Calculated properties

PET-MAD-S 1.6 (machine-learned potential) gives neutral antisite tantalum on the aluminum sublattice (site 1 of 2) in Al₄Ir₅Ta (P4/mmm) (relative to the pure elements, supercell of 40 atoms) a formation energy of 1.3 eV.
r2SCAN+rVV10 predicts that the (112̄0) facet of MgO₆Ti₃ (R3̄) (5.2 Å thick) has a computed smallest direct gap of 0.353 eV.